{"compound": "Mo((CH3)3CN)2Cl2 adsorbed on Mo(110) precovered with 9.1 O per nm²", "system": "1.75 nm² cell", "method": "rev-vdW-DF2", "remark": "an adsorbed state may be short-lived; it may split as it lands", "Mo–Cl bond distance in the adsorbate [Å]": 2.65}